First-principles data

r2SCAN predicts that a neutral Sb-on-Te antisite in Sb3Te2 in R-3m (65-atom cell) has a D(E) averaged from about 0.4 eV below to about 0.4 eV above EF of 0.493 states/eV per atom.
rMS-RPBEl gives SnAlLa14 in P4/mmm, #123 a D(E) averaged from about 0.4 eV below to about 0.4 eV above EF of 1.319 states/eV per atom.
vdW-DF-C09 gives Au3MnLa2Ge4 in P-4m2, #115 a D(E) averaged from about 0.4 eV below to about 0.4 eV above EF of 0.460 states/eV per atom, an electron spin polarization in an energy window around EF of -18.52 % and a maximum site-projected spin moment of 3.812 μB.
PBEsol+D3 predicts that a neutral H interstitial in Mg3AlB8 in P6/mmm (48-atom cell) has a D(E) averaged from about 0.4 eV below to about 0.4 eV above EF of 0.168 states/eV per atom.
PBEsol gives a neutral silicon vacancy (V_Si) in CoBaSi in P4/nmm, #129 (24-atom host supercell) a D(E) averaged from about 0.4 eV below to about 0.4 eV above EF of 0.865 states/eV per atom, a maximum site-projected spin moment of 0.000 μB and an electron spin polarization in an energy window around EF of -0.33 %.
r2SCAN+SOC gives neutral germanium on the arsenic site (Ge_As) in La4GeAsS2 in P2/m, #10 (32-atom host supercell) a D(E) averaged from about 0.4 eV below to about 0.4 eV above EF of 0.251 states/eV per atom.
HSE12s gives a neutral calcium vacancy (V_Ca) (next to 2 Ag, 6 Ca and 6 Pd) in AgPd5Ca6 in Cmmm, #65 (36-atom host supercell) a D(E) averaged from about 0.4 eV below to about 0.4 eV above EF of 0.326 states/eV per atom.
r2SCAN-L predicts that bromine substituting for sulfur (Br_S) in Ag3SF2 in C2/m, #12 (1/5 substitution) has a D(E) averaged from about 0.4 eV below to about 0.4 eV above EF of 0.296 states/eV per atom.
PBEsol gives potassium substituting for lanthanum (K_La) (next to 2 Ge and 1 In) in InLa4Ge in P2_1/m, #11 (1/16 substitution) a D(E) averaged from about 0.4 eV below to about 0.4 eV above EF of 1.096 states/eV per atom.
HSE06 predicts that SnY2CaN in P4/mmm, #123 has a D(E) averaged from about 0.4 eV below to about 0.4 eV above EF of 0.344 states/eV per atom.
AM05 gives neutral aluminum on the titanium site (Al_Ti) (15-fold site) in AlTi3O in Cmcm, #63 (30-atom host supercell) a D(E) averaged from about 0.4 eV below to about 0.4 eV above EF of 0.619 states/eV per atom.
LDA+SOC gives Heusler Co2MnGe a D(E) averaged from about 0.4 eV below to about 0.4 eV above EF of 0.544 states/eV per atom, a maximum site-projected spin moment of 2.940 μB and a maximum absolute m_orb over all atomic sites of 0.031 μB. In the lab, it shows an ordered moment of 3.61 μB (for Mn, spin moment, neutron scattering).
r2SCAN+SOC predicts that nitrogen substituting for carbon (N_C) (site 1 of 2) in W4C3Si in P6_3/mmc, #194 (16.7% N doping) has a D(E) averaged from about 0.4 eV below to about 0.4 eV above EF of 0.509 states/eV per atom.
r2SCAN gives lithium substituting for silver (Li_Ag) (site 2 of 2) in Cu2AgCo2 in P3m1, #156 (25% Li doping) a D(E) averaged from about 0.4 eV below to about 0.4 eV above EF of 0.547 states/eV per atom, an electron spin polarization in an energy window around EF of -48.91 %, a total spin moment per cell of 14.32 μB and a maximum site-projected spin moment of 1.931 μB.
r2SCAN+D3(BJ) gives neutral aluminum on the copper site (Al_Cu) (next to 4 Al and 8 Pt) in AlCu2Pt4Ru in P4/mmm, #123 (32-atom host supercell) a D(E) averaged from about 0.4 eV below to about 0.4 eV above EF of 0.833 states/eV per atom.
r2SCAN-L gives HfZrSn in P4/nmm a D(E) averaged from about 0.4 eV below to about 0.4 eV above EF of 0.800 states/eV per atom.